{"formula": "ordered Mg0.5Cd0.5At2", "sg": "I41/a", "xc": "r²SCAN+D3(BJ)", "highest zone-centre vibration of the computed cell [cm⁻¹]": 272.0, "energy of mixing from MgAt2 and CdAt2 in the P42/nmc structure [meV/atom]": 0.413}
{"formula": "GaSbSe", "sg": "Pm", "xc": "r²SCAN+D3(BJ)", "highest zone-centre vibration of the computed cell [cm⁻¹]": 268.2}